Calculated properties

Al1 V2 (I4/mmm) by AM05 => volume 14 Å³/atom
MgSiF6 (Fm-3m) by r2SCAN meta-GGA => volume 12 Å³/atom
Ni1 Rh1 Sc1 Y1 (F-43m) by SevenNet-l3i5 (machine-learned potential) => volume 18 Å³/atom
Li1 Rh1 Sn1 Zr1 (F-43m) by SG4 => volume 16 Å³/atom
Cd1 Na2 Se4 Si1 (I-4) by PET-OMat-S+D3(BJ) (machine-learned potential) (remark: doubtful: it relaxed to a cell whose proportions differ from the given one's by over 8%) => volume 27 Å³/atom
C6 Si3 Ta1 Zr2 (P3m1) by rMS-RPBEl => volume 13 Å³/atom
Ag1 Au1 In2 O4 (P-6m2), P = 4 GPa by vdW-DF3-opt2 => volume 14 Å³/atom
Au3 Nb1 (Pmmn) by r2SCAN meta-GGA => volume 17 Å³/atom